Calculated properties

La4ZnAl2 (10-11) [#166], 8.9 Å thick film by PBEsol -> surface energy 1.01 J/m2
ScNi2Sb (10-10) [#194], 10.9 Å thick film by PBEsol -> surface energy 1.95 J/m2